DFT results

Tl2HfSnSe4 (space group C2/c); r2SCAN+rVV10; heat of formation -0.9 eV atom⁻¹
PbI2 (space group Pnma); r2SCAN+rVV10; heat of formation -0.7 eV atom⁻¹ [measured: PbI2 (CdI2 type, P-3m1): formation enthalpy = -175 kJ/mol]